Calculated properties

orthorhombic Rb2PbTe2 (Ibam, #72)
functional: HSE12
calculated minimum direct energy gap: 2.155 eV

rhombohedral CaLu2ZrO6 (R3, #146)
functional: GAM
cell volume per atom: 14.2 Å^3/atom